## amorphous SiO2 with 4.1 × 10¹⁴ OH groups/cm², reaction O-H* + Zr(NMe2)4 → O-Zr(NMe2)3* + HNMe2 (first ligand exchange), in-plane supercell area of 1.45 nm²
r2SCAN+rVV10 results
remark: one patch of a glass that a learned potential made; other bonds change too
vacuum-aligned highest occupied eigenvalue of the slab in the final state without any gas-phase product: -4.91 eV
slab LUMO energy relative to vacuum after the reaction step (any gaseous product removed): -1.80 eV
change in outward dipole moment per cell from the pre-reaction to the post-reaction surface (any gaseous product removed): 0.12 e Å

## amorphous In-Ga-O with In:Ga = 1:1, O atom (bonded to 3 Ga; 2.74 Å from the defect) at interstitial H (charge -1; as H on metal; nearest metals Ga at 1.5 Å, Ga at 2.6 Å, Ga at 2.9 Å, In at 2.9 Å and Ga at 3.0 Å)
DFT (r2SCAN) results
remark: not checked against measurements; a learned potential made the glass; usually not the lowest form at this charge; includes a lasting rearrangement of the glass; without the cell's charged background, about 0.2 eV higher per unit of positive charge; with the core hole its sign may differ
ΔE_B(O 1s, initial state) with respect to the pristine-film O average: -0.24 eV
initial-state O 1s core-level binding energy shift relative to the same atom in the defect-free structure: -0.26 eV

## monoclinic hafnium(IV) oxide, lead dopant on a hafnium site, charge +1, spin 1/2, about C1 symmetry, nucleus: Pb with 7 O at 2.10 to 2.35 Å, part of the defect, 2.35 Å from the atom with the most spin
DD-PBE0 on HSE06 geometries results
Voronoi spin population of the atom: -0.003 electrons

## gas-phase ligand exchange Pt(CH3)3Cp + Zn(C2H5)2 → Pt(C2H5)(CH3)2Cp + Zn(C2H5)(CH3)
r2SCAN-D4//ωB97X-D3(BJ) results
remark: not checked against measurements; DFT didn't confirm the whole path; part of the path wasn't followed, so the barrier may be higher
relative enthalpy ΔH of the singlet TS in step 2 of 2 at 298 K (separated reactants as zero): 83.8 kJ/mol

## diffusion of the pair of substitutional S and a vacancy on Si sites along the (131) twin boundary in C54 TiSi2, with a the shortest axis and c the longest
DFT (r2SCAN) results
remark: not checked against measurements
migration barrier along [10-1]: 2.13 eV
in-plane diffusion barrier normal to [10-1]: 2.30 eV
lowest activation energy for migration along the boundary minus that in the bulk: 1.24 eV
migration barrier in the easiest direction minus the bulk's, plus the segregation energy: -0.27 eV

## cubic nickel disilicide in Fm-3m, platinum dopant on a nickel site
RPBE on r2SCAN geometries results
remark: not checked against measurements
heat of solution of platinum (references: bulk Pt and bulk Ni): -0.05 eV

## monoclinic zirconium(IV) oxide, complex of a gallium dopant on a zirconium site and a fluorine dopant on an oxygen site, energetically preferred configuration in each charge state
hybrid DFT (HSE06) results
remark: not checked against measurements
relaxation volume of the defect with charge -2, electron chemical potential at the VBM: 12.4 Å³
relaxation volume in charge state -2 with the Fermi level at the conduction band minimum: 13.5 Å³
dE_f/dε_∥ ((001) biaxial strain, tension positive, charge state -2, E_F = E_VBM): -228 meV/%
linear coefficient of E_f(ε) for uniaxial stress in the [100] direction, ε > 0 in tension, charge state -2, ε_F at the VBM: -146 meV/%

## amorphous multicomponent oxide with In, Ga and Zn cations in a mole ratio of 1:2:1, O atom (of a hydroxyl; neighbours Ga at 1.85 Å (which has 4 O), Zn at 2.10 Å (4 O), Zn at 2.23 Å (3 O); H at 1.017 Å; 1.02 Å from the defect) at interstitial H (charge -1; as a hydroxyl; nearest metals Ga at 2.2 Å, Zn at 2.4 Å, Zn at 2.5 Å, Ga at 2.5 Å and Zn at 2.6 Å)
HSE06 ΔSCF on r2SCAN geometries results
remark: a learned potential made the glass; metals trap two of the electrons, and in HSE06 such forms are almost never as stable as charge +1; includes a lasting rearrangement of the glass; without the cell's charged background, about 0.2 eV higher per unit of positive charge
XPS chemical shift ΔE_b of the O 1s level relative to its mean in the defect-free film: 0.68 eV

## bare Ru(0001), band of the symmetric Pt-C stretch of CH3 bonded to Pt (one mode per cell) at the reacting site after the step Pt(MeCp)Me3 → C9H15Pt* + H* (Pt(MeCp)Me3 dissociates at a C-H bond of the ring's methyl), 1.0 nm² cell
DFT-PBEsol results
remark: the product may have lower forms
avg. bond length (stretching bonds): 2.033 Å

## a single V adatom on bare NiSi(010), in the setting Pnma, whose b is the shortest axis
rev-vdW-DF2 results
remark: the same calculation in r2SCAN+rVV10 missed its lab check on metal adatoms; the adatom is metastable, as it's lower once it enters or rearranges the surface; probably depends on the cell's size; functionals disagree on its spin; the thin slab distorts; the surface is metastable, as it has a lower form
atomic adsorption energy with respect to the isolated atom (negative means binding): -5.228 eV

## dissociation of adsorbed CHCOH into adsorbed CCOH and H on Ir(100)
harmonic transition-state theory on rev-vdW-DF2 results
remark: this method missed its lab check on barriers
log10 k_f(200 °C) in s⁻¹: 2.8
log10 k_f(300 °C) in s⁻¹: 4.7
log10 k_f(400 °C) in s⁻¹: 6.0
log10(k_rev/s⁻¹) at 300 °C, per site at unit coverages: 6.6
log10 of the reaction probability per gas-surface collision at 300 °C: 0.0

## 4H-SiC in P63mc, Ti on Si's site next to interstitial C, 4H polytype, charge +1, spin 1/2, on the quasi-cubic site of Si, about Cs symmetry, nucleus: Si with 4 C at 1.78 to 1.86 Å, 2.79 Å from the atom with the most spin
PBEsol on HSE06 geometries results
remark: this charge is never the stable one; the isotropic part lacks core polarization
isotropic hyperfine interaction with the ²⁹Si nucleus: -51.4 MHz
silicon-29 dipolar hyperfine coupling constant (A∥ − A_iso)/2: -10.9 MHz